{"compound": "YTaSiGe", "space_group": "#26", "system": "1 + 1 superlattice", "method": "DFT-PBEsol", "energy of formation [eV per atom]": -0.55}
{"compound": "TiSiGe2", "space_group": "#115", "system": "3 + 3 superlattice", "method": "DFT-r2SCAN", "density of states within about 0.4 eV of the Fermi level [states/eV per atom]": 0.297}